First-principles data

[DFT (r2SCAN)] Cu3SiTe4 in I-42m, no. 121, neutral Cu vacancy (VCu) (site 2 of 2), 32-atom cell: mean outward shift of the defect site's first shell of neighbours = -0.103 Å, largest shift of a host atom = 0.107 Å
[DFT-PBEsol] Zr6RhSb2 in P31m, neutral Zr vacancy (13-fold site), 27-atom cell, from the pure elements: formation energy = 3.0 eV
[DFT-PBEsol] BiBr6CsGe in P312, no. 149, (11-20) facet, 3.6 Å film: electron affinity = 3.6 eV
[DFT-PBEsol] CoNi3Ru3 in Imm2, no. 44: volume = 12 Å³/atom
[r²SCAN+D3(BJ)] Ga4N2PAs in Amm2: theoretical gap between filled and empty levels = 0.000 eV
[hybrid DFT (HSE06)] Hf3TiSe8 in P1: density = 7.659 g/cm³, mean distance to the nearest neighbour = 2.595 Å, lattice constant a = 6.287 Å, lattice constant b = 6.367 Å, lattice constant c = 6.582 Å, mean distance from Hf to its 7 nearest neighbours = 2.723 Å
[hybrid DFT (HSE06)] IrRu4 in R-3m, no. 166: density of states within about 0.4 eV of the Fermi level = 0.787 states/eV per atom
[PET-MAD-S 1.6 (machine-learned potential)] Al4As3GaP2 in I-4m2, no. 119, (100) facet, 4.0 Å film: surface energy = 0.7 J/m2